Simulation summary

Task: estimate the r2SCAN+U result for Ruddlesden–Popper SrGd2Fe2O7 (P42/mnm).
Answer: ρ 6.92 g cm⁻³ and energy above the lowest-energy combination of other phases -9 meV per atom

Q: What does DFT (r2SCAN) give for KIF2 (P4/mmm)?
A: The ρ is 3.39 g cm⁻³, the energy above the lowest-energy combination of other phases is 142 meV per atom and the atomisation energy per atom is 2.83 eV/atom.

Q: What does r2SCAN+rVV10 give for InGeTe (R-3m)?
A: The ρ is 5.61 g cm⁻³, the energy above the lowest-energy combination of other phases is 38 meV per atom, the atomisation energy per atom is 3.32 eV/atom and the N(EF) is 0.01 per eV per atom.

Q: What does DFT (r2SCAN) give for RbAgS (Cmcm)?
A: The ρ is 4.21 g cm⁻³ and the atomisation energy per atom is 2.99 eV/atom.

Q: What does DFT (r2SCAN) give for Ba7Ga2Sb6 (R3)?
A: The ρ is 5.37 g cm⁻³, the energy above the lowest-energy combination of other phases is 8 meV per atom and the atomisation energy per atom is 3.50 eV/atom.
Experiment gives Ba7Ga2Sb6 (cubic) a density of 5.536 g/cm³ (120 K, calculated from X-ray cell).

Q: What does r2SCAN+rVV10 give for As2S3 (R3c)?
A: The ρ is 3.17 g cm⁻³, the energy above the lowest-energy combination of other phases is 23 meV per atom and the atomisation energy per atom is 3.22 eV/atom.
When As2S3 (phase not stated) is measured, the density is 3.43 g/cm³ (300 K) and the cohesive energy is 3.32 eV per atom (heats of formation).

Task: estimate the DFT (r2SCAN) result for Ca6Sn2As (P-62m).
Answer: ρ 3.35 g cm⁻³, energy above the lowest-energy combination of other phases 94 meV per atom and atomisation energy per atom 3.24 eV/atom

Task: estimate the DFT (r2SCAN) result for CuFe2CrS5 (Pm).
Answer: ρ 3.82 g cm⁻³, energy above the lowest-energy combination of other phases 73 meV per atom, atomisation energy per atom 4.12 eV/atom and N(EF) 0.24 per eV per atom

Task: estimate the r2SCAN+rVV10 result for SnBiAsTe (R-3m).
Answer: ρ 7.62 g cm⁻³, energy above the lowest-energy combination of other phases 34 meV per atom, atomisation energy per atom 3.02 eV/atom and N(EF) 0.05 per eV per atom

Task: estimate the DFT (r2SCAN) result for FeNiB (Ima2).
Answer: ρ 7.81 g cm⁻³, energy above the lowest-energy combination of other phases 51 meV per atom, atomisation energy per atom 5.38 eV/atom and N(EF) 0.48 per eV per atom

Q: What does r2SCAN+U+rVV10 give for rhombohedral CrCl3?
A: The ρ is 2.96 g cm⁻³ and the energy above the lowest-energy combination of other phases is -293 meV per atom.
When CrCl3 (phase not stated) is measured, the density is 2.8 g/cm³.

Task: estimate the DFT-PBE result for GaTeCl (Pnnm).
Answer: ρ 3.89 g cm⁻³, energy above the lowest-energy combination of other phases -41 meV per atom and atomisation energy per atom 2.90 eV/atom
Experiment gives GaTeCl (phase not stated) a density of 4.17 g/cm³.

Task: estimate the DFT-PBE result for BaLuCuS3 (Cmcm).
Answer: ρ 5.77 g cm⁻³, energy above the lowest-energy combination of other phases -67 meV per atom and atomisation energy per atom 4.83 eV/atom

Q: What does DFT (r2SCAN) give for BaZr(AsO4)2 (P-3m1)?
A: The ρ is 4.28 g cm⁻³, the energy above the lowest-energy combination of other phases is 20 meV per atom and the atomisation energy per atom is 5.39 eV/atom.

Task: estimate the r2SCAN+rVV10 result for RbRuF6 (R-3).
Answer: ρ 4.19 g cm⁻³ and atomisation energy per atom 4.02 eV/atom

Task: estimate the DFT (r2SCAN) result for TmIn3 (Pm-3m).
Answer: ρ 8.90 g cm⁻³, energy above the lowest-energy combination of other phases -79 meV per atom and N(EF) 0.46 per eV per atom